Ag$_{2}$CuRu (I-4m2, no. 119) by MS-PBEl -> magnetic moment per atom 0.45 μ_B/atom
RaSrSTe (R3m, no. 160), uniaxial [0001] strain of +3%, laterally clamped by MS-B86bl -> calculated direct band gap 2.565 eV
LiOsF6 (P312) by GAM -> mean atomic volume 12.8 Å^3/atom
GaAl$_{2}$P$_{2}$As (P3m1, no. 156), uniaxial [11-20] strain of +2%, laterally clamped by HSE06 -> calculated energy band gap 2.05 eV
V$_{7}$Cr (I4/mmm, no. 139), under biaxial strain of -1.5% in the (001) plane by r2SCAN-L -> mean atomic volume 12.9 Å^3/atom
Fe$_{3}$InAl$_{2}$ (P4/mmm, no. 123) by HSE06 (remark: doubtful: the cell isn't fully relaxed) -> calculated energy band gap 0.00 eV
InGa$_{2}$N$_{3}$ (P3m1, no. 156), under biaxial strain of +1.2% in the (0001) plane by HSE06 -> calculated energy band gap 1.54 eV
HfMoS$_{3}$Te (P3m1, no. 156), under biaxial strain of -0.8% in the (0001) plane by optPBE-vdW -> near-Fermi-level density of states (DOS, window half-width ≈ 0.2 eV) 0.322 states/eV per atom, strain energy E$_{s}$ 1.913 meV/atom, mean biaxial stress (tension positive) -1.582 GPa
CsLaTl$_{2}$I$_{6}$ (R3, no. 146) by revM06 (remark: doubtful: it relaxed to a cell whose proportions differ from the given one's by over 8%) -> mean atomic volume 51.9 Å^3/atom
Hg$_{2}$Pb$_{5}$S$_{4}$Se$_{3}$ (R3m, no. 160) by HISS -> calculated direct band gap 1.350 eV, hole effective mass m$_{h}$* harmonically averaged over directions 0.707 m₀
BaSrBeAs2 (Cmc21) by r2SCAN -> E$_{f}$ -1.08 eV atom⁻¹
TaO$_{2}$At (Cmcm, no. 63) by r2SCAN+D3(BJ) -> E$_{f}$ -2.36 eV atom⁻¹